| Formula | Space group | Method | Calculated band gap [eV] |
|---|---|---|---|
| trigonal NH4NaLi2Lu3Be2F17 | P31c | an optimally tuned hybrid with spin-orbit coupling | 12.33 |